Simulation summary

Crystal	Symmetry	Functional	Minimum zinc–aluminum bond distance d_min [angstrom]	Minimum magnesium–zinc bond distance d_min [angstrom]
monoclinic Mg7Zn2Al2	#12	r2SCAN	2.70	2.74